First-principles data

Within HSE06 on r²SCAN geometries, a Zn atom (bonded to 5 O at 1.86 to 2.35 Å) in amorphous gallium-zinc oxide (1:1 Ga:Zn) (sample 8, generated by quenching, no defect introduced) (remark: such values missed their lab check; a learned potential made the glass) is found to have a C_Q (e²qQ/h) of ⁶⁷Zn of -33.4 MHz. Within LAK on r²SCAN geometries, a Zn atom (bonded to 4 O; 2.56 Å from the defect) at interstitial H (charge -1; as a hydroxyl; nearest metals Ga at 2.3 Å, Zn at 2.3 Å, Zn at 2.6 Å, Zn at 2.7 Å and Zn at 2.8 Å) in amorphous In-Ga-Zn oxide (In:Ga:Zn = 1:3:6) (remark: such values missed their lab check; a learned potential made the glass; metals trap two of the electrons, and in HSE06 such forms are almost never as stable as charge +1) is found to have a C_Q (e²qQ/h) of ⁶⁷Zn of -20.5 MHz. Within HSE06 on r²SCAN geometries, a Zn atom (bonded to 4 O; 2.46 Å from the defect) at interstitial H (charge +1; as a hydroxyl; nearest metals Zn at 2.5 Å, Ga at 2.5 Å, Zn at 2.5 Å, Zn at 2.6 Å and Zn at 2.7 Å) in amorphous gallium-zinc oxide (1:5 Ga:Zn) (remark: such values missed their lab check; a learned potential made the glass) is found to have a C_Q (e²qQ/h) of ⁶⁷Zn of 25.0 MHz. Within DFT-r2SCAN, a Zn atom (bonded to 5 O; 3.92 Å from the defect) at an O vacancy holding one H (charge -1; as H on metal; the missing O was bonded to 1 In, 2 Ga and 1 Zn; nearest metals Ga at 1.7 Å, Zn at 2.1 Å, In at 2.3 Å, Ga at 2.6 Å and Ga at 3.4 Å) in a-InGaZnO (In:Ga:Zn = 1:4:1) (remark: such values missed their lab check; a learned potential made the glass; metals trap two of the electrons, and in HSE06 such forms are almost never as stable as charge +1; includes a lasting rearrangement of the glass) is found to have a C_Q (e²qQ/h) of ⁶⁷Zn of 22.0 MHz and an EFG asymmetry parameter η of 0.49. A Zn atom (bonded to 5 O and 1 H; to 6 O without the defect; 1.72 Å from the defect) at interstitial H (charge -1; as H on metal; nearest metals Zn at 1.7 Å, Zn at 1.7 Å, Zn at 2.6 Å, Zn at 2.7 Å and Zn at 2.9 Å) in amorphous In-Zn oxide (In:Zn = 1:2) was studied in DFT-r2SCAN (remark: such values missed their lab check; a learned potential made the glass; usually not the lowest form at this charge; includes a lasting rearrangement of the glass), where its C_Q (e²qQ/h) of ⁶⁷Zn equals -22.4 MHz and its EFG asymmetry parameter η equals 0.67. A Zn atom (bonded to 5 O at 2.00 to 2.14 Å) in a-InGaZnO (In:Ga:Zn = 2:1:3) (sample 7, generated by quenching, no defect introduced) was studied in DFT-r2SCAN (remark: such values missed their lab check; a learned potential made the glass), where its C_Q (e²qQ/h) of ⁶⁷Zn equals 7.7 MHz and its EFG asymmetry parameter η equals 0.41. A Zn atom (with a share of the trapped electrons; neighbours O at 1.90, 1.97 and 2.20 Å; nearest metal Zn at 2.37 Å; 2.38 Å from the defect) at interstitial H (charge -1; as a hydroxyl; nearest metals Zn at 2.4 Å, Zn at 2.4 Å, Ga at 2.5 Å, Zn at 2.9 Å and Zn at 3.1 Å) in amorphous gallium-zinc oxide (1:2 Ga:Zn) was studied in DFT-r2SCAN (remark: such values missed their lab check; a learned potential made the glass; metals trap two of the electrons, and in HSE06 such forms are almost never as stable as charge +1; includes a lasting rearrangement of the glass), where its C_Q (e²qQ/h) of ⁶⁷Zn equals 24.2 MHz and its EFG asymmetry parameter η equals 0.81. Within HSE06 on r²SCAN geometries, a Zn atom (bonded to 4 O at 1.96 to 2.12 Å) in a-InGaZnO$_{4}$ (cooling rate 3 K/ps) (sample 6, generated by quenching, no defect introduced) (remark: such values missed their lab check; a learned potential made the glass) is found to have a C_Q (e²qQ/h) of ⁶⁷Zn of -20.7 MHz. Within DFT-r2SCAN, a Zn atom (bonded to 4 O; 2.70 Å from the defect) at an O vacancy (charge 0; the missing O was bonded to 4 Zn; nearest metals Zn at 1.6 Å, Zn at 1.8 Å, Zn at 1.8 Å, Zn at 2.2 Å and Zn at 2.7 Å) in amorphous indium-zinc oxide (1:5 In:Zn) (remark: such values missed their lab check; a learned potential made the glass; it may ionize in a larger cell) is found to have a C_Q (e²qQ/h) of ⁶⁷Zn of 8.2 MHz and an EFG asymmetry parameter η of 0.83. Within LAK on r²SCAN geometries, a Zn atom (bonded to 4 O; 3.37 Å from the defect) at interstitial H (charge -1; as H on metal; nearest metals Zn at 1.6 Å, Zn at 2.4 Å, Zn at 2.4 Å, Zn at 2.7 Å and Zn at 3.2 Å) in amorphous indium-zinc oxide (1:3 In:Zn) (remark: such values missed their lab check; a learned potential made the glass; usually not the lowest form at this charge; includes a lasting rearrangement of the glass) is found to have a C_Q (e²qQ/h) of ⁶⁷Zn of -12.3 MHz. Within LAK on r²SCAN geometries, a Zn atom (bonded to 5 O; to 4 O without the defect; 3.51 Å from the defect) at an O vacancy holding one H (charge -1; as H on metal; the missing O was bonded to 2 In and 1 Ga; nearest metals In at 1.6 Å, In at 2.1 Å, Ga at 2.4 Å, Zn at 3.6 Å and In at 3.9 Å) in a-InGaZnO (In:Ga:Zn = 10:1:1) (remark: such values missed their lab check; a learned potential made the glass; it may ionize in a larger cell; metals trap two of the electrons, and in HSE06 such forms are almost never as stable as charge +1) is found to have a C_Q (e²qQ/h) of ⁶⁷Zn of 17.0 MHz. Within LAK on r²SCAN geometries, a Zn atom (bonded to 4 O; 3.82 Å from the defect) at an O vacancy (charge 0; the missing O was bonded to 2 Ga and 1 Zn; nearest metals Ga at 1.6 Å, Ga at 1.7 Å, Zn at 2.7 Å, Ga at 3.4 Å and Zn at 3.5 Å) in amorphous In-Ga-Zn oxide (In:Ga:Zn = 2:3:1) (remark: such values missed their lab check; a learned potential made the glass) is found to have a C_Q (e²qQ/h) of ⁶⁷Zn of 34.8 MHz. Within LAK on r²SCAN geometries, a Zn atom (bonded to 5 O; to 4 O without the defect; 2.99 Å from the defect) at an O vacancy (charge +2; the missing O was bonded to 2 In and 1 Ga; nearest metals Ga at 2.4 Å, In at 2.4 Å, In at 2.4 Å, Zn at 3.0 Å and In at 3.6 Å) in a-InGaZnO (In:Ga:Zn = 1:2:1) (remark: such values missed their lab check; a learned potential made the glass) is found to have a C_Q (e²qQ/h) of ⁶⁷Zn of -22.1 MHz. A Zn atom (bonded to 4 O at 1.92 to 1.99 Å) in amorphous indium-zinc oxide (2:1 In:Zn) (sample 3, generated by quenching, no defect introduced) was studied in DFT-r2SCAN (remark: such values missed their lab check; a learned potential made the glass), where its C_Q (e²qQ/h) of ⁶⁷Zn equals -13.8 MHz and its EFG asymmetry parameter η equals 0.62. Within DFT-r2SCAN, a Zn atom (bonded to 4 O at 1.88 to 2.03 Å) in a-InGaZnO (In:Ga:Zn = 2:1:2) (sample 7, generated by quenching, no defect introduced) (remark: such values missed their lab check; a learned potential made the glass) is found to have a C_Q (e²qQ/h) of ⁶⁷Zn of 18.6 MHz and an EFG asymmetry parameter η of 0.34. A Zn atom (bonded to 4 O at 1.95 to 2.02 Å) in amorphous gallium-zinc oxide (5:1 Ga:Zn) (sample 6, generated by quenching, no defect introduced) was studied in DFT-r2SCAN (remark: such values missed their lab check; a learned potential made the glass), where its C_Q (e²qQ/h) of ⁶⁷Zn equals -9.8 MHz and its EFG asymmetry parameter η equals 0.24. Within LAK on r²SCAN geometries, a Zn atom (bonded to 5 O; 3.83 Å from the defect) at an O vacancy holding two H (charge 0; as two H on metals; the missing O was bonded to 2 In, 1 Ga and 1 Zn; nearest metals Zn at 1.7 Å, Ga at 2.0 Å, In at 2.8 Å, In at 2.8 Å and In at 3.2 Å) in a-InGaZnO (In:Ga:Zn = 3:2:1) (remark: such values missed their lab check; a learned potential made the glass; includes a lasting rearrangement of the glass) is found to have a C_Q (e²qQ/h) of ⁶⁷Zn of -23.2 MHz. A Zn atom (bonded to 4 O; 3.74 Å from the defect) at an O vacancy (charge +2; the missing O was bonded to 3 Ga; nearest metals Ga at 1.7 Å, Ga at 1.9 Å, Ga at 2.5 Å, Ga at 3.3 Å and Zn at 3.3 Å) in amorphous gallium-zinc oxide (2:1 Ga:Zn) was studied in DFT-r2SCAN (remark: such values missed their lab check; a learned potential made the glass; includes a lasting rearrangement of the glass; the sign means little, as η is near 1), where its C_Q (e²qQ/h) of ⁶⁷Zn equals 18.8 MHz and its EFG asymmetry parameter η equals 0.97. A Zn atom (bonded to 4 O; 3.38 Å from the defect) at an O vacancy (charge 0; the missing O was bonded to 1 In, 1 Ga and 2 Zn; nearest metals Zn at 1.8 Å, In at 1.9 Å, Zn at 1.9 Å, Ga at 2.5 Å and Zn at 3.4 Å) in a-InGaZnO (In:Ga:Zn = 1:1:2) was studied in LAK on r²SCAN geometries (remark: such values missed their lab check; a learned potential made the glass), where its C_Q (e²qQ/h) of ⁶⁷Zn equals -25.0 MHz. A Zn atom (neighbours O at 1.85, 1.86, 2.06 and 2.41 Å; nearest metal In at 2.87 Å; 2.63 Å from the defect) at an O vacancy (charge +2; the missing O was bonded to 2 In and 2 Zn; nearest metals Zn at 2.2 Å, In at 2.5 Å, Zn at 2.6 Å, In at 2.7 Å and Zn at 3.6 Å) in a-InGaZnO (In:Ga:Zn = 3:1:1) was studied in LAK on r²SCAN geometries (remark: such values missed their lab check; a learned potential made the glass; the sign means little, as η is near 1), where its C_Q (e²qQ/h) of ⁶⁷Zn equals -45.4 MHz and its EFG asymmetry parameter η equals 0.99. A Zn atom (bonded to 4 O; to 5 O without the defect; 2.93 Å from the defect) at interstitial H (charge -1; as a hydroxyl; nearest metals Zn at 2.3 Å, Zn at 2.4 Å, Zn at 2.5 Å, In at 2.9 Å and Zn at 2.9 Å) in a-InGaZnO (In:Ga:Zn = 5:1:6) was studied in LAK on r²SCAN geometries (remark: such values missed their lab check; a learned potential made the glass; it may ionize in a larger cell; metals trap two of the electrons, and in HSE06 such forms are almost never as stable as charge +1; includes a lasting rearrangement of the glass), where its C_Q (e²qQ/h) of ⁶⁷Zn equals 37.9 MHz.